{"compound": "Te-substituted InP (F-43m, 1.56% Te occupancy on the P site, 3.1×10²⁰ cm⁻³)", "system": "periodic array of neutral dopants, at the undoped r2SCAN+rVV10 lattice, no spin-orbit coupling", "method": "LAK on r2SCAN geometries", "remark": "the same calculation in HSE06 missed its lab check; the sampled k-points may miss some valleys", "optical gap widening in a charged cell of the undoped host with as many extra electrons and a uniform positive background [eV]": 0.806, "conductivity effective mass of the undoped host with an equal electron concentration in jellium [m₀]": 0.280, "unscreened ωp of the jellium-compensated pristine host at equal electron concentration [eV]": 1.23}
{"compound": "GaN (P63mc) with Zn on 6.25% of the Ga sites (2.7×10²¹ cm⁻³)", "system": "periodic array of neutral dopants, at the undoped r2SCAN lattice, no spin-orbit coupling", "method": "LAK on r2SCAN geometries", "remark": "the same calculation in HSE06 missed its lab check", "optical bandgap increase with EF lowered rigidly in the undoped host bands to give the same hole count [eV]": 0.480, "optical effective mass of the undoped host at the same hole concentration in the rigid-band approximation [m₀]": 1.45, "unscreened plasmon energy of the undoped host at matched hole density in the rigid-band approximation (RBA) [eV]": 1.61}